Task: estimate the LAK on r2SCAN geometries result for a Ga atom (bonded to 4 O at 1.80 to 1.91 Å) (the lower in coupling of 2 such) in amorphous mixed oxide of indium, gallium and zinc in the atomic proportions 2:3:1 (quenched structure 4, no defects) (remark: such values missed their lab check; a learned potential made the glass).
Answer: quadrupole interaction constant C_Q of the ⁷¹Ga nucleus -16.6 MHz

Task: estimate the r2SCAN with semicore states result for a Ga atom (bonded to 4 O at 1.84 to 1.92 Å) in a-GaZnO (Ga:Zn = 1:1) (quenched structure 3, no defects) (remark: such values missed their lab check; a learned potential made the glass).
Answer: quadrupole interaction constant C_Q of the ⁷¹Ga nucleus 14.8 MHz

Task: estimate the LAK on r2SCAN geometries result for a Ga atom (bonded to 4 O; to 5 O without the defect; 2.17 Å from the defect) at an O vacancy (charge 0; the missing O was bonded to 2 In, 1 Ga and 1 Zn; nearest metals Ga at 2.2 Å, Zn at 2.2 Å, In at 2.3 Å, In at 2.6 Å and In at 3.0 Å) in amorphous mixed oxide of indium, gallium and zinc in the atomic proportions 2:1:1 (remark: such values missed their lab check; a learned potential made the glass; includes a lasting rearrangement of the glass).
Answer: quadrupole interaction constant C_Q of the ⁷¹Ga nucleus 14.5 MHz

Q: What does LAK on r2SCAN geometries give for a Ga atom (bonded to 4 O at 1.82 to 1.94 Å) in a-GaZnO (Ga:Zn = 1:2) (quenched structure 4, no defects) (remark: such values missed their lab check; a learned potential made the glass)?
A: The quadrupole interaction constant C_Q of the ⁷¹Ga nucleus is 24.7 MHz.

Task: estimate the LAK on r2SCAN geometries result for a Ga atom (bonded to 4 O at 1.81 to 1.88 Å) (the higher in coupling of 2 such) in amorphous In-Ga-Zn oxide (In:Ga:Zn = 1:4:1) (defect-free, quenched sample 4) (remark: such values missed their lab check; a learned potential made the glass).
Answer: quadrupole interaction constant C_Q of the ⁷¹Ga nucleus 23.3 MHz

Task: estimate the LAK on r2SCAN geometries result for a Ga atom (bonded to 4 O at 1.81 to 1.88 Å) (the 3rd highest in coupling of 3 such) in amorphous mixed oxide of indium, gallium and zinc in the atomic proportions 1:3:2 (quenched structure 6, no defects) (remark: such values missed their lab check; a learned potential made the glass).
Answer: quadrupole interaction constant C_Q of the ⁷¹Ga nucleus 11.4 MHz

Task: estimate the LAK on r2SCAN geometries result for a Ga atom (bonded to 5 O; 3.60 Å from the defect) at an O vacancy holding one H (charge +1; as H on metal; the missing O was bonded to 3 In and 1 Ga; nearest metals In at 2.2 Å, In at 2.2 Å, In at 2.2 Å, Ga at 2.3 Å and Ga at 4.0 Å) in amorphous In-Ga oxide (In:Ga = 2:1) (remark: such values missed their lab check; a learned potential made the glass).
Answer: quadrupole interaction constant C_Q of the ⁷¹Ga nucleus 17.4 MHz

Q: What does LAK on r2SCAN geometries give for a Ga atom (bonded to 5 O; 2.41 Å from the defect) at an O vacancy (charge 0; the missing O was bonded to 4 Ga; nearest metals Ga at 1.5 Å, Ga at 2.0 Å, Ga at 2.3 Å, Ga at 2.4 Å and Ga at 3.3 Å) in a-InGaO (In:Ga = 1:5) (remark: such values missed their lab check; a learned potential made the glass)?
A: The quadrupole interaction constant C_Q of the ⁷¹Ga nucleus is -14.0 MHz.

Task: estimate the r²SCAN result for a Ga atom (bonded to 4 O; 4.00 Å from the defect) at an O vacancy holding one H (charge +1; as H on metal; the missing O was bonded to 2 Ga and 2 Zn; nearest metals Ga at 2.2 Å, Zn at 2.4 Å, Ga at 2.4 Å, Zn at 2.6 Å and Ga at 3.5 Å) in a-GaZnO (Ga:Zn = 2:1) (remark: such values missed their lab check; a learned potential made the glass).
Answer: quadrupole interaction constant C_Q of the ⁷¹Ga nucleus -15.1 MHz and EFG asymmetry parameter η 0.69

Task: estimate the r2SCAN with semicore states result for a Ga atom (bonded to 4 O at 1.79 to 1.89 Å) (the higher in coupling of 2 such) in a-GaZnO (Ga:Zn = 5:1) (quenched structure 3, no defects) (remark: such values missed their lab check; a learned potential made the glass).
Answer: quadrupole interaction constant C_Q of the ⁷¹Ga nucleus -22.3 MHz

Task: estimate the r²SCAN result for a Ga atom (bonded to 4 O; 2.62 Å from the defect) at an O vacancy holding one H (charge +1; as H on metal; the missing O was bonded to 3 Ga; nearest metals Ga at 1.9 Å, Ga at 1.9 Å, Ga at 2.6 Å, In at 3.2 Å and Ga at 3.3 Å) in a-InGaO (In:Ga = 1:2) (remark: such values missed their lab check; a learned potential made the glass).
Answer: quadrupole interaction constant C_Q of the ⁷¹Ga nucleus 13.7 MHz and EFG asymmetry parameter η 0.31

Q: What does HSE06 on r2SCAN geometries give for a Ga atom (bonded to 4 O; 3.45 Å from the defect) at interstitial H (charge -1; as a hydroxyl; nearest metals Zn at 2.2 Å, Zn at 2.3 Å, Zn at 2.3 Å, Zn at 2.4 Å and Zn at 2.5 Å) in a-GaZnO (Ga:Zn = 1:5) (remark: such values missed their lab check; a learned potential made the glass; it may ionize in a larger cell; metals trap two of the electrons, and in HSE06 such forms are almost never as stable as charge +1)?
A: The quadrupole interaction constant C_Q of the ⁷¹Ga nucleus is -18.9 MHz.

Q: What does LAK on r2SCAN geometries give for a Ga atom (bonded to 4 O; 3.53 Å from the defect) at an O vacancy holding one H (charge +1; as H on metal; the missing O was bonded to 1 Ga and 3 Zn; nearest metals Zn at 1.8 Å, Zn at 2.0 Å, Zn at 2.3 Å, Ga at 2.9 Å and Zn at 3.4 Å) in amorphous In-Ga-Zn oxide (In:Ga:Zn = 2:1:3) (remark: such values missed their lab check; a learned potential made the glass)?
A: The quadrupole interaction constant C_Q of the ⁷¹Ga nucleus is 5.4 MHz.

Task: estimate the r2SCAN with semicore states result for a Ga atom (bonded to 5 O at 1.84 to 2.04 Å) in amorphous Ga2O3 (quenched structure 8, no defects) (remark: such values missed their lab check; a learned potential made the glass).
Answer: quadrupole interaction constant C_Q of the ⁷¹Ga nucleus 24.6 MHz

Q: What does r²SCAN give for a Ga atom (bonded to 4 O; 3.70 Å from the defect) at an O vacancy holding two H (charge +2; as one H on metal and a hydroxyl; the missing O was bonded to 2 In and 2 Ga; nearest metals Ga at 1.8 Å, In at 2.4 Å, Ga at 2.4 Å, In at 2.4 Å and Ga at 3.4 Å) in a-InGaO (In:Ga = 3:1) (remark: such values missed their lab check; a learned potential made the glass)?
A: The quadrupole interaction constant C_Q of the ⁷¹Ga nucleus is -12.5 MHz and the EFG asymmetry parameter η is 0.52.

Q: What does r²SCAN give for a Ga atom (bonded to 4 O; 3.11 Å from the defect) at an O vacancy with one H 2.5 Å away (charge -1; as H on metal; the missing O was bonded to 3 In; the metals nearest to the vacant site are In at 1.6 Å, In at 1.9 Å, In at 2.2 Å, Ga at 3.2 Å and In at 3.5 Å) in a-InGaO (In:Ga = 1:1) (remark: such values missed their lab check; a learned potential made the glass; metals trap two of the electrons, and in HSE06 such forms are almost never as stable as charge +1)?
A: The quadrupole interaction constant C_Q of the ⁷¹Ga nucleus is 14.8 MHz and the EFG asymmetry parameter η is 0.57.

Q: What does LAK on r2SCAN geometries give for a Ga atom (bonded to 5 O at 1.83 to 2.04 Å) in amorphous In-Ga-Zn oxide (In:Ga:Zn = 1:2:1) (defect-free, quenched sample 5) (remark: such values missed their lab check; a learned potential made the glass; the sign means little, as η is near 1)?
A: The quadrupole interaction constant C_Q of the ⁷¹Ga nucleus is -9.7 MHz.

Q: What does r²SCAN give for a Ga atom (bonded to 5 O; 3.99 Å from the defect) at interstitial H (charge +1; as a hydroxyl; nearest metals Zn at 2.4 Å, Zn at 2.4 Å, In at 2.5 Å, In at 2.6 Å and Ga at 2.7 Å) in amorphous mixed oxide of indium, gallium and zinc in the atomic proportions 2:1:2 (remark: such values missed their lab check; a learned potential made the glass; the sign means little, as η is near 1)?
A: The quadrupole interaction constant C_Q of the ⁷¹Ga nucleus is -22.0 MHz and the EFG asymmetry parameter η is 0.90.

Q: What does r2SCAN with semicore states give for a Ga atom (bonded to 4 O at 1.82 to 1.88 Å) in amorphous mixed oxide of indium, gallium and zinc in the atomic proportions 3:1:1 (quenched structure 6, no defects) (remark: such values missed their lab check; a learned potential made the glass)?
A: The quadrupole interaction constant C_Q of the ⁷¹Ga nucleus is -12.1 MHz.